Simulation summary

| compound | space group | functional | bulk modulus B [GPa] |
|---|---|---|---|
| InSnBi | I4mm | DFT (PBEsol) | 49 |
| Mg8SeTe7 | R3m | MACE-MPA-0 (machine-learned potential) | 38 |